La4AlSbSeS (P-1) by MACE-MPA-0 (machine-learned potential) -> G_VRH 24.95 GPa, VRH Young's modulus 65.11 GPa, enthalpy of mixing ΔH_mix from the P2/m end members La4AlSbSe2 and La4AlSbS2 5.056 meV/atom, Poisson's ratio (Voigt–Reuss–Hill average) 0.305, speed of sound (longitudinal, polycrystalline) 3.999 km s⁻¹, speed of sound (shear waves, polycrystal) 2.119 km s⁻¹